Calculations on an O atom (bonded to 1 In and 3 Zn; 3.00 Å from the defect) at an O vacancy holding two H (charge 0; as two H on metals; the missing O was bonded to 1 Ga and 3 Zn; nearest metals Zn at 1.7 Å, Zn at 1.9 Å, Zn at 2.5 Å, Ga at 3.1 Å and In at 3.4 Å) in a-InGaZnO4 with HSE06 on r²SCAN geometries (remark: such values missed their lab check; a learned potential made the glass) yield a ¹⁷O NMR quadrupolar coupling parameter C_Q of -2.19 MHz.